Simulation summary

| Compound | Symmetry | Method | Lattice constant a [Å] | Lattice constant b [Å] | Lattice constant c [Å] | Density [g/cm³] | Mean distance to the nearest neighbour [Å] | Β of the conventional cell [°] |
|---|---|---|---|---|---|---|---|---|
| Rh2CuAl8 | C2/m, monoclinic | r2SCAN | 6.943 | 13.57 | 4.695 | 4.904 | 2.547 | 132.0 |